DFT results

[the Boltzmann equation for a metal (on r2SCAN's electron-phonon coupling, with PBEsol's spin-orbit correction)] hexagonal Ti5Sn3O (space group P6_3/mcm), spin-orbit: if heavy: resistivity due to electron-phonon scattering at 300 K = 81.54 micro-ohm cm, lowest principal value of ρe-ph at 300 K from r2SCAN with any correction for spin-orbit interaction = 39.77 micro-ohm cm, ratio of worst-direction to best-direction resistivity in r2SCAN, after any SOC correction = 4.32, 300 K mean free path of conduction electrons = 3.0 nm, Drude momentum relaxation time of electrons at 300 K in r2SCAN, with any spin-orbit coupling correction included = 11.0 fs, 300 K resistivity of 8-nm-wide square nanowires from r2SCAN, corrected for spin-orbit interaction where applicable = 45.5 micro-ohm cm